DFT results

O vacancy with added H near the interface of orthorhombic Hf₀.₅Zr₀.₅O₂(100) on amorphous SiO₂, 0.3 Å into the orthorhombic Hf0.5Zr0.5O2 from interface 2 / hybrid DFT (HSE06) (remark: one site in one model; shallow levels aren't counted; the passivant doesn't stay bonded at the defect; a nearby site is lower; a lower state of another sort isn't counted; includes a wider rearrangement of the stack; its depth differs with its charge) / favoured charge state with the Fermi level at the valence band edge of orthorhombic Hf₀.₅Zr₀.₅O₂: 3 e / favored charge state at E_F = E_C of orthorhombic Hf₀.₅Zr₀.₅O₂: 1 e
interstitial O near the orthorhombic Hf₀.₅Zr₀.₅O₂(100)/amorphous Al₂O₃ interface, 4.4 Å into the amorphous Al2O3 from interface 1, bonded to 3 Al at charge 0, bonded to 3 Al at charge -2 / HISS (remark: one site in one model; shallow levels aren't counted; the defect moves or rebonds away from this site; its depth differs with its charge) / favoured charge state with the Fermi level at the valence band edge of orthorhombic Hf₀.₅Zr₀.₅O₂: 0.00 e / favored charge state at E_F = E_C of orthorhombic Hf₀.₅Zr₀.₅O₂: -2 e